When Al on Ni's site in amorphous Zr61Ni39 (mean over sites) is calculated with RPBE on r²SCAN geometries (remark: not checked against measurements; a learned potential made the glass; only 2 sites gave a value; sites were chosen for an easy hop of the host's atom), the E_m into a neighbouring V_Ni is 0.16 eV.